{"formula": "low-density a-InGaZnO4 (ρ = 5.24 g/cm³)", "case": "O atom (bonded to 1 In and 2 Ga; 3.54 Å from the defect) at an O vacancy (charge +2; the missing O was bonded to 2 Ga and 1 Zn; nearest metals Ga at 1.8 Å, Ga at 2.0 Å, Zn at 2.3 Å, Zn at 3.0 Å and Zn at 3.7 Å)", "xc": "HSE06 on r2SCAN geometries", "remark": "such values missed their lab check; a learned potential made the glass; includes a lasting rearrangement of the glass", "C_Q (e²qQ/h) of ¹⁷O [MHz]": 5.66}